Simulation summary

HISS gives Cu substituting for In near the a-HfO2/a-In2O3 interface (3.2 Å into the amorphous In2O3 from interface 1) (remark: one site in one model; a metastable level in HSE06; the glass itself may hold the carrier; includes a wider rearrangement of the stack; involves a charge at which the stack's own anions bond to each other) a thermodynamic transition level ε(+1/0) relative to the valence band maximum of amorphous In2O3 of 2.47 eV.